{"formula": "barium cadmium phosphide (BaCd2P2)", "sg": "P-3m1", "case": "+1.6% biaxial strain in the (0001) plane, other dimensions held", "xc": "DFT-PBEsol", "hole mass (harmonic mean over directions) [m_e]": 0.121}
{"formula": "gamma-Ca2SiO4", "sg": "Pnma", "case": "-1% biaxial strain in the (100) plane", "xc": "DFT-PBEsol", "hole mass (harmonic mean over directions) [m_e]": 3.550, "energy relative to the unstrained cell [meV/atom]": 1.635, "mean in-plane stress, positive in tension [GPa]": -1.721}
{"formula": "silicon dioxide (SiO2)", "sg": "C2", "xc": "DFT-PBE", "remark": "doubtful", "hole mass (harmonic mean over directions) [m_e]": 4.697}
{"formula": "SnSi3O8", "sg": "C2", "case": "+0.5% uniaxial strain along [001]", "xc": "DFT (LDA)", "hole mass (harmonic mean over directions) [m_e]": 3.284, "energy relative to the unstrained cell [meV/atom]": -0.056, "uniaxial stress, positive in tension [GPa]": 0.175}
{"formula": "lanthanum scandium indium oxide (La2ScInO6)", "sg": "P21/c", "case": "+2.25% shear strain between [010] and [001]", "xc": "DFT-PBE", "remark": "doubtful", "hole mass (harmonic mean over directions) [m_e]": 1.587}
{"formula": "InGaAl2AsP2Sb", "sg": "Pm", "case": "+0.75% shear strain between [001] and [010]", "xc": "WC", "remark": "doubtful: the gap is so narrow that the bands may be inverted", "hole mass (harmonic mean over directions) [m_e]": 0.152}
{"formula": "tetragonal CsPb2Cl5", "sg": "I4/mcm", "case": "on the lattice of CsPb2Br5", "xc": "DFT (LDA)", "hole mass (harmonic mean over directions) [m_e]": 2.288}
{"formula": "cubic strontium titanium oxide", "sg": "Pm-3m", "case": "-3% biaxial strain in the (111) plane", "xc": "DFT-PBE", "hole mass (harmonic mean over directions) [m_e]": 1.140, "energy relative to the unstrained cell [meV/atom]": 26.09, "mean in-plane stress, positive in tension [GPa]": -11.78}
{"formula": "antimony(III) iodide (SbI3)", "sg": "P63", "case": "-3.6% uniaxial strain along [11-20], other dimensions held", "xc": "GLLB-SC", "hole mass (harmonic mean over directions) [m_e]": 2.344}
{"formula": "Mo4Se7S", "case": "sheet, +1% biaxial strain in its plane", "xc": "DFT-PBE", "hole mass (harmonic mean over directions) [m_e]": 0.610}
{"formula": "barium hafnium zirconium oxide (Ba2HfZrO6)", "sg": "Fm-3m", "xc": "RPBE", "hole mass (harmonic mean over directions) [m_e]": 1.216}
{"formula": "BaSrSb4O12", "sg": "P2/m", "case": "+0.75% uniaxial strain along [100]", "xc": "vdW-DF2", "remark": "doubtful", "hole mass (harmonic mean over directions) [m_e]": 3.247}
{"formula": "magnesium zinc oxide (MgZn3O4)", "sg": "Pmm2", "case": "+1.5% biaxial strain in the (001) plane", "xc": "BLYP+D3", "hole mass (harmonic mean over directions) [m_e]": 0.655, "energy relative to the unstrained cell [meV/atom]": 1.213, "mean in-plane stress, positive in tension [GPa]": 0.757}
{"formula": "lead titanium tin oxide (Pb2TiSnO6)", "sg": "Pmm2", "xc": "DFT-PBEsol", "hole mass (harmonic mean over directions) [m_e]": 0.597}
{"formula": "lithium gallium sulfide (LiGaS2)", "sg": "R-3m", "xc": "DFT-PBEsol", "hole mass (harmonic mean over directions) [m_e]": 0.560}
{"formula": "lead zirconium titanium oxide (Pb3ZrTi2O9)", "sg": "Pm", "xc": "DFT (LDA)", "remark": "doubtful", "hole mass (harmonic mean over directions) [m_e]": 0.513}
{"formula": "HfPtS4", "sg": "P2/m", "xc": "TPSS", "hole mass (harmonic mean over directions) [m_e]": 0.570}
{"formula": "metatelluric acid (H2TeO4)", "sg": "P212121", "case": "-2.25% biaxial strain in the (001) plane", "xc": "rev-vdW-DF2", "remark": "doubtful", "hole mass (harmonic mean over directions) [m_e]": 5.414}
{"formula": "barium mercury tin sulfide (Ba4HgSnS6)", "sg": "P-3m1", "xc": "DFT-PBE", "hole mass (harmonic mean over directions) [m_e]": 5.714}
{"formula": "BaCa2P2", "sg": "Cmc21", "xc": "DFT-PBEsol", "hole mass (harmonic mean over directions) [m_e]": 0.518}
{"formula": "Cs4SnGeBr12", "sg": "R-3m", "case": "+2.25% shear strain between [1-100] and [0001]", "xc": "DFT-PBEsol", "remark": "doubtful", "hole mass (harmonic mean over directions) [m_e]": 1.222}
{"formula": "gold lithium oxide (AuLi7O4)", "sg": "R-3m", "case": "at 16 GPa", "xc": "DFT-PBE", "hole mass (harmonic mean over directions) [m_e]": 1.652}
{"formula": "Ge2SSe3", "sg": "C2", "case": "+2.4% biaxial strain in the (001) plane, other dimensions held", "xc": "DFT-r2SCAN", "remark": "doubtful", "hole mass (harmonic mean over directions) [m_e]": 1.311}
{"formula": "indium gallium nitride (InGaN2)", "sg": "P3m1", "xc": "revPBE+D3(BJ)", "remark": "doubtful: the gap is so narrow that the bands may be inverted", "hole mass (harmonic mean over directions) [m_e]": 0.120}